cubic Ca1 O4 Rh3 (space group Pm-3n), neutral O monovacancy, 32-site supercell
functional: hybrid DFT (HSE06)
remark: doubtful: the average over energy may be far from the value at the Fermi level itself, and can even change the other way
density of states N(E) averaged over approximately E<sub>F</sub> ± 0.4 eV: 0.451 states/eV per atom

triclinic Al3 As5 In3 P1 (space group P1), neutral Al self-interstitial, 36-site supercell
functional: MVS
calculated widest DOS gap near the Fermi level E<sub>F</sub>: 1.162 eV
calculated energy gap between occupied and unoccupied states: 0.000 eV

rhombohedral Cl6 Cu2 La1 Tl1 (space group R-3)
functional: DD-RSH-CAM
median photon energy of the optical transitions: 11.92 eV

SrAgVTe3 (space group P21/m)
functional: DFT (r2SCAN)
shortest interatomic distance: 2.747 Å